monoclinic NaNiO2; HSE; magnetic moment per atom 0.00 μB per atom
K2Cu9CdV6O26 (Pm, no. 6); r2SCAN+U (remark: the magnetic order is undecided); largest site-resolved magnetic moment 0.73 μ_B; magnetic polarization J 0.02 T; E(lowest non-FM order) − E(FM) -8 meV per magnetic atom
Li2MgH4(110) surface (Cmmm, no. 65); r²SCAN; VBM depth below vacuum 6.20 eV
BaBi6V4O20 (P-1, no. 2); HSE; volume per atom 15.8 A^3/atom
Ta4Nb4Ru (I4/mmm); PBEsol+DMFT at 600 K with a fixed double counting, paramagnetic; DMFT gap in the paramagnetic phase 0.0 eV; m*/m_band (DMFT) 1.06; DMFT electronic specific heat coefficient per formula unit 23.3 mJ/(mol K²); DMFT instantaneous local magnetic moment 1.721 μ_B; DMFT persistent local moment 0.11 μ_B
CoHPO3·H2O (Pca21, no. 29); r2SCAN+U+rVV10; ΔE_f -1.48 eV/atom
HfCuSi2 (P4/nmm, no. 129); r²SCAN; ΔE_f -0.48 eV/atom
Li2B2O4(OH)4(010) surface (P21/c, no. 14); r2SCAN+rVV10; E_surf 0.50 J m-2